## trigonal CaMgCo2Si2 (#164), at 9 GPa
vdW-DF2 results
density of states within about 0.2 eV of the Fermi level: 0.585 states/eV per atom
spin polarisation near the Fermi level: -10.78 %
largest spin moment on one atom: 0.271 μB